Computed values

When a beryllium substitutional on hafnium in monoclinic HfO<sub>2</sub> (charge -1, spin 1/2, about C1 symmetry, nucleus: Hf with 7 O at 2.03 to 2.24 Å, 2.24 Å from the atom with the most spin) is calculated with r2SCAN on HSE06 geometries (remark: this charge is never the stable one; the isotropic part lacks core polarization), the isotropic hyperfine coupling constant of ¹⁷⁷Hf is -10.9 MHz and the dipolar ¹⁷⁷Hf hyperfine coupling constant T (A∥ = a<sub>iso</sub> + 2T) is -0.67 MHz.